Task: estimate the r²SCAN + spin-orbit coupling result for AuTaF6 [R-3].
Answer: valence-band spin splitting Δv 0.00 meV, valence-band spin-splitting constant 0.00 eV Å, conduction band spin-splitting energy 0.00 meV and conduction-band spin-splitting coefficient α 0.00 eV Å

Task: estimate the r²SCAN + spin-orbit coupling result for Rb2KMg3H9 [R-3m].
Answer: valence-band spin splitting Δv 0.00 meV, valence-band spin-splitting constant 0.00 eV Å, conduction band spin-splitting energy 0.00 meV and conduction-band spin-splitting coefficient α 0.00 eV Å

Task: estimate the r²SCAN + spin-orbit coupling result for W3MoTe2Se6 [P-6m2].
Answer: valence-band spin splitting Δv 61 meV, valence-band spin-splitting constant 0.80 eV Å and conduction band spin-splitting energy 54 meV

Q: What does r²SCAN + spin-orbit coupling give for CsMg4SbP2 [P4/mmm]?
A: The valence-band spin splitting Δv is 0.00 meV, the valence-band spin-splitting constant is 0.00 eV Å, the conduction band spin-splitting energy is 0.00 meV and the conduction-band spin-splitting coefficient α is 0.00 eV Å.

Task: estimate the r²SCAN + spin-orbit coupling result for monoclinic SnAs4S7 [P2_1/m].
Answer: valence-band spin splitting Δv 0.00 meV, valence-band spin-splitting constant 0.00 eV Å, conduction band spin-splitting energy 0.00 meV and conduction-band spin-splitting coefficient α 0.00 eV Å

Task: estimate the r²SCAN + spin-orbit coupling result for PdTe2O5 [C2/c].
Answer: valence-band spin splitting Δv 0.00 meV, valence-band spin-splitting constant 0.00 eV Å, conduction band spin-splitting energy 0.00 meV and conduction-band spin-splitting coefficient α 0.00 eV Å

Q: What does r²SCAN + spin-orbit coupling give for monoclinic ZrLi2Rb2O4 [C2/m]?
A: The valence-band spin splitting Δv is 0.00 meV, the valence-band spin-splitting constant is 0.00 eV Å, the conduction band spin-splitting energy is 0.00 meV and the conduction-band spin-splitting coefficient α is 0.00 eV Å.

Q: What does r²SCAN + spin-orbit coupling give for C20H16Cl2N4O8Pt [P-1]?
A: The valence-band spin splitting Δv is 0.00 meV, the valence-band spin-splitting constant is 0.00 eV Å, the conduction band spin-splitting energy is 0.00 meV and the conduction-band spin-splitting coefficient α is 0.00 eV Å.